Calculated properties

Compound, System, Functional, Remark, Result
a-Al2O3 with a surface OH coverage of 7.2 per nm², "reaction Si2H6 → SiH2(SiH3)* + H* (with one of the surface's OH pulled off it and onto the Si, so that the unit has no bond to the surface), 1.11 nm² cell, gas at 10 Pa", transition-state theory on r2SCAN+rVV10, this method missed its lab check on sticking probabilities; a lower path may exist; includes a surface proton's move; one patch of a glass that a learned potential made; the saddle may be that of another motion; the slab has a lower form; with estimated vibrations, "lg(A/s⁻¹) for the forward reaction of the adsorbed reactant, T = 250 °C 11.6; log10 of the rate constant from the adsorbed state in s⁻¹ at 250 °C -1.1"
bare Cu(111) slab, "reaction C3H7O* → C3H6O + H* at a full inhibitor layer of isopropanol (bound by iPrOH → C3H7O* + ½ H2; 3.4 per nm²), 1.48 nm² cell", r2SCAN+rVV10, -, dTS(C–H) of the bond cleaved in the reaction 1.76 angstrom; smallest of the 3 scissile oxygen–copper bond distances at the transition state 2.13 angstrom; longest of the 3 scissile O–Cu bond lengths in the TS geometry 2.70 angstrom; minimum possible magnitude of the transition state's imaginary frequency 833 cm-1; zero-point energy correction to the activation energy -0.22 eV
clean TiN(100) surface, "reaction ZnEt2 → ZnEt* + Et* (ZnEt2 = diethylzinc) at a full inhibitor layer of aniline (bound by aniline → C6H6N* + ½ H2; 4.5 per nm²), 1.78 nm² cell, gas at 10 Pa", transition-state theory on optB88-vdW//r2SCAN+rVV10, "not checked against measurements; the product can fall back, so it assumes a further step that takes 1 s; with estimated vibrations", "log10(r_net / s⁻¹) per site at 150 °C, competing reactions neglected -30.8; log10(r_net / s⁻¹) per site at 250 °C, competing reactions neglected -27.5; log10(r_net / s⁻¹) per site at 350 °C, competing reactions neglected -25.2"
"Si(110) capped with one H on every top Si atom, compared with amorphous SiO2 at 4.1 OH per nm²", "initial uptake of tetrakis(ethylmethylamido)hafnium with no inhibitor, precursor at 10 Pa", transition-state theory on optB88-vdW//r2SCAN+rVV10 (no better than guessing on published processes), "r2SCAN+rVV10 missed its lab check on sticking probabilities; first steps on ideal surfaces, not a film's selectivity; one patch of a glass that a learned potential made; the slab has a lower form; this approach missed its lab check on selectivity; uptake on H-terminated Si(110) may be too high; uptake on SiO2 may be too high", log10(rate on H-terminated Si(110) / rate on SiO2) at 150 °C -4.7; log10(rate on H-terminated Si(110) / rate on SiO2) at 250 °C -5.1; log10(rate on H-terminated Si(110) / rate on SiO2) at 350 °C -5.3
bare Pt(111) slab, "HfCl4 adsorbed on a full inhibitor layer of pyridine (bound by pyridine → C5H4N* + ½ H2; 4.2 per nm²), less one molecule per cell,, 1.67 nm² cell, gas at 10 Pa", transition-state theory on r2SCAN+rVV10, not checked against measurements; it binds more strongly between the inhibitors; rates may be too high at low temperature; with estimated vibrations, "log₁₀ of the equilibrium fractional surface coverage of the undissociated molecule at 250 °C, reactions excluded -4.8"
a-HfO2 with a surface OH coverage of 6.7 per nm², "reaction MoOCl4 → MoOCl4* (in which the surface's O-H bond parts), 1.19 nm² cell", optB88-vdW//r2SCAN+rVV10, r2SCAN+rVV10 missed its lab check on barriers; a structure isn't fully relaxed; its electronic state is in doubt; one patch of a glass that a learned potential made; other bonds change too, TS energy relative to separated reactants -0.29 eV
bare Mo(110), "reaction Si(NCO)4 → Si(NCO)3* + NCO* at a full inhibitor layer of aniline (bound by aniline → C6H6N* + ½ H2; 2.6 per nm²), less one molecule per cell,, 1.54 nm² cell", optB88-vdW//r2SCAN+rVV10, not checked against measurements, "TS energy relative to separated reactants -2.78 eV; change in transition-state energy on inhibition, inhibited minus uninhibited, most favourable site on each surface 0.66 eV; E(adsorbed products) − E(separated reactants) -2.88 eV"
bare W(110) slab, "(cyclopentadienyl)tris(dimethylamido)zirconium adsorbed on a full inhibitor layer of butanethiol (bound by BuSH → C4H9S* + ½ H2; 6.1 per nm²), less one molecule per cell,, 1.48 nm² cell, gas at 10 Pa", transition-state theory on r2SCAN+rVV10, not checked against measurements; the reference layer relaxed to a lower form; with estimated vibrations, "log₁₀ of the equilibrium fractional surface coverage of the undissociated molecule at 250 °C, reactions excluded -9.8"
bare Ru(0001) slab, "tetrakis(dimethylamido)hafnium adsorbed on a full inhibitor layer of butylsilane (bound by SiH3(nBu) → SiC4H10* + H2; 6.3 per nm²), less one molecule per cell,, 1.57 nm² cell, gas at 10 Pa", transition-state theory on rev-vdW-DF2//r2SCAN+rVV10, not checked against measurements; the reference layer relaxed to a lower form; with estimated vibrations, "log₁₀ of the equilibrium fractional surface coverage of the undissociated molecule at 250 °C, reactions excluded -10.8"
"bare TaN(100), cubic phase, distorted", "reaction Ru(EtCp)(NC4H4) → Ru(EtCp)* + NC4H4* (Ru(EtCp)(NC4H4) = (ethylcyclopentadienyl)(pyrrolyl)ruthenium), 1.54 nm² cell, gas at 10 Pa", transition-state theory on r2SCAN+rVV10, this method missed its lab check on sticking probabilities; a higher saddle may lie on the way; a structure isn't fully relaxed; the ideal slab's distortion is peculiar to this cell, log10 of the reverse rate constant in s⁻¹ at 250 °C 6.4
hydroxylated wurtzite ZnO(0001) (5.6 bridging OH/nm²), "reaction O-[C3H9Si]* + Ru(EtCp)2 → O-Ru(EtCp)* + [C3H9Si]EtCp (Ru(EtCp)2 = bis(ethylcyclopentadienyl)ruthenium) at a full inhibitor layer of (dimethylamino)trimethylsilane (bound by SiMe3(NMe2) + H* → SiC3H9* + C2H7N; 2.8 per nm²), 1.44 nm² cell", HSE06-D3(BJ)//r2SCAN+rVV10, "not checked against measurements; from a constrained structure, not a true saddle; the polar slab has an unscreened field", "TS energy relative to separated reactants 5.85 eV; ETS − EIS, with the adsorbed state as initial state (IS) 6.40 eV"
bare TiSi2 (C54) (001), "reaction C2H5O* → C2H4 + OH* at a full inhibitor layer of ethanol (bound by EtOH → C2H5O* + H*; 5.1 per nm²), 1.57 nm² cell", transition-state theory on optB88-vdW//r2SCAN+rVV10, r2SCAN+rVV10 missed its lab check on layers' densities and losses; a lower path may exist; the slab has a lower form, Arrhenius parameter Ea for the forward rate constant at 250 °C 1.45 eV; log10 of the first-order rate constant of the forward reaction in s⁻¹ at 250 °C -1.1; log10 of the reverse rate constant in s⁻¹ at 250 °C 5.2
"disordered RuO2 layer on Ru(0001), with 3.8 OH per nm² (a model of ruthenium's native oxide), carrying the product of O-H* + MoO2Br2 → O-MoO2Br* + HBr", "reaction MoO2Br* + H2 → MoHO2* + HBr, 1.57 nm² cell", optB88-vdW//r2SCAN+rVV10, not checked against measurements; its electronic state is in doubt; one patch of a glass that a learned potential made, "ETS − EIS, with the adsorbed state as initial state (IS) 1.42 eV; TS energy relative to separated reactants 1.31 eV; E(adsorbed products) − E(separated reactants) 1.05 eV; reaction energy from the separated reactants to the separated products 1.39 eV; reaction energy for desorption of the gaseous product 0.34 eV"
wurtzite CoO(0001) with 5.7 bridging OH per nm² (a model of cobalt's native oxide), "reaction O-H* + Ru(EtCp)2 → O-Ru(EtCp)* + EtCpH (Ru(EtCp)2 = bis(ethylcyclopentadienyl)ruthenium) at a full inhibitor layer of 3-hexyne (bound by hexyne + H* → C6H11*; 2.8 per nm²), 1.40 nm² cell, gas at 10 Pa", transition-state theory on HSE06-D3(BJ)//r2SCAN+rVV10, "not checked against measurements; from a constrained structure, not a true saddle; the final products' energy is unknown; with estimated vibrations", "log10(r_net / s⁻¹) per site at 150 °C, competing reactions neglected -87.0; log10(r_net / s⁻¹) per site at 250 °C, competing reactions neglected -70.6; log10(r_net / s⁻¹) per site at 350 °C, competing reactions neglected -59.4"
NH2-covered SiO2(101) in the α-cristobalite phase with an areal density of 4.9 NH2/nm², "reaction N-H* + Hf(MeCp)2Me(OMe) → N-Hf(MeCp)2(OMe)* + CH4 (Hf(MeCp)2Me(OMe) = methoxo(methyl)bis(methylcyclopentadienyl)hafnium), 1.63 nm² cell", HSE06-D3(BJ)//r2SCAN+rVV10, "not checked against measurements; the slab has a lower form; the surface is metastable, as it has a lower form", E(adsorbed products) − E(separated reactants) -1.90 eV; reaction energy from the separated reactants to the separated products -1.65 eV; reaction energy for desorption of the gaseous product 0.25 eV
"hydroxylated ZrO2(-111) in the monoclinic phase, with 4.5 bridging OH/nm²", "reaction Ru(acac)2(CO)2 → Ru(acac)(CO)2* + acac* (Ru(acac)2(CO)2 = bis(acetylacetonato)dicarbonylruthenium), 1.33 nm² cell, gas at 10 Pa", transition-state theory on ωB97M-V//r2SCAN+rVV10, "r2SCAN+rVV10 missed its lab check on sticking probabilities; a higher saddle may lie on the way; crowded by its periodic images; includes a rearrangement of the surface; the adsorbed molecule has a nearly broken bond; the product can fall back, so it assumes a further step that takes 1 s", "log10(r_net / s⁻¹) per site at 150 °C, competing reactions neglected -2.1; log10(r_net / s⁻¹) per site at 250 °C, competing reactions neglected 0.9; log10(r_net / s⁻¹) per site at 350 °C, competing reactions neglected 1.3; log10(r_net / s⁻¹) per site at 450 °C, competing reactions neglected -1.0"
Cu2O(100) with 5.6 bridging OH per nm² (a model of copper's native oxide), "bis(acetylacetonato)dioxomolybdenum adsorbed, 1.43 nm² cell, gas at 10 Pa", transition-state theory on rev-vdW-DF2//r2SCAN+rVV10, not checked against measurements; crowded by its periodic images, "log₁₀ of the equilibrium fractional surface coverage of the undissociated molecule at 250 °C, reactions excluded -6.3"
dimerized Ge(100)-(2×1) surface saturated with one H atom per dimer atom, "bis(ethylcyclopentadienyl)ruthenium adsorbed, 1.28 nm² cell", transition-state theory on r2SCAN+rVV10, not checked against measurements, Arrhenius Ea for molecular desorption at 250 °C 0.56 eV; log10 of the attempt frequency for molecular desorption in s⁻¹ at 250 °C 17.3; log10 of the first-order rate constant for molecular desorption in s⁻¹ at 150 °C 10.6; log10 of the first-order rate constant for molecular desorption in s⁻¹ at 250 °C 11.9; log10 of the first-order rate constant for molecular desorption in s⁻¹ at 350 °C 12.8
H/Si(110) (1 H on each first-layer Si), "reaction Si-H* + MoOCl4 → Si-(MoOCl4·H)*, 1.25 nm² cell", HSE06-D3(BJ)//r2SCAN+rVV10, r2SCAN+rVV10 missed its lab check on barriers; an electron probably moves on adsorption; its electronic state is in doubt; the path was followed in a higher electronic state, "ETS − EIS, with the adsorbed state as initial state (IS) 1.03 eV"
"amorphous TiO2 with 4.1 OH per nm², carrying the product of O-H* + Ru(chd)(CO)3 → O-Ru(CO)3(chd·H)*", "reaction Ru(CO)3(chd·H)* + H2 → RuH(CO)3* + chd·H2, 1.46 nm² cell", r2SCAN+rVV10, not checked against measurements; one patch of a glass that a learned potential made, "ETS − EIS, with the adsorbed state as initial state (IS) 1.08 eV; TS energy relative to separated reactants 0.94 eV; E(adsorbed products) − E(separated reactants) 0.17 eV; reaction energy from the separated reactants to the separated products 1.00 eV; reaction energy from the separated reactants to the separated products, with the surface annealed 0.27 eV; reaction energy for desorption of the gaseous product 0.83 eV"
"NH2/OH/NH-terminated amorphous Si2N2O (1.7, 3.4 and 3.4 groups/nm², respectively)", "reaction O-H* + Ru(EtCp)2 → O-Ru(EtCp)* + EtCpH (Ru(EtCp)2 = bis(ethylcyclopentadienyl)ruthenium) at a full inhibitor layer of (dimethylamino)trimethylsilane (bound by SiMe3(NMe2) + H* → SiC3H9* + C2H7N; 2.5 per nm²), less one molecule per cell,, 1.18 nm² cell", r2SCAN+rVV10, one patch of a glass that a learned potential made; the slab has a lower form, Bader net atomic charge of the reacting O at the saddle point -1.51 e; Bader net atomic charge of the reacting H at the saddle point 0.25 e; Bader net atomic charge of the reacting Ru at the saddle point 0.79 e; Bader net atomic charge of the reacting C at the saddle point -0.12 e
amorphous MoO3 with 4.1 OH/nm² (model of the native oxide on Mo), "reaction Ru(tmm)(CO)3 → Ru(tmm)(CO)2* + CO (Ru(tmm)(CO)3 = tricarbonyl(trimethylenemethane)ruthenium) at a full inhibitor layer of acetic acid (bound by AcOH + OH* → C2H3O2* + H2O; 4.1 per nm²), less one molecule per cell,, 1.46 nm² cell", HSE06-D3(BJ)//r2SCAN+rVV10, "not checked against measurements; a structure isn't fully relaxed; from a constrained structure, not a true saddle; one patch of a glass that a learned potential made; the reference layer relaxed to a lower form", "change in transition-state energy on inhibition, inhibited minus uninhibited, most favourable site on each surface 0.20 eV"
amorphous Si3N4 surface with 4.3 F atoms and 4.3 NH groups per nm², "reaction N-H* + RuCp2 → N-Ru(C5H5)* + CpH (RuCp2 = bis(cyclopentadienyl)ruthenium), 1.16 nm² cell, gas at 10 Pa", transition-state theory on HSE06-D3(BJ)//r2SCAN+rVV10, r2SCAN+rVV10 missed its lab check on sticking probabilities; a higher saddle may lie on the way; its edge-sharing tetrahedra may be unusually reactive; one patch of a glass that a learned potential made; the slab has a lower form, "kB T² d ln k/dT for the reaction from the adsorbed state at 250 °C 2.54 eV; log10 of the rate constant from the adsorbed state in s⁻¹ at 250 °C -11.6; log10 of the reverse rate constant in s⁻¹ at 250 °C 5.0; log10(r_fwd / s⁻¹) per site at 250 °C, reverse reaction neglected -17.5"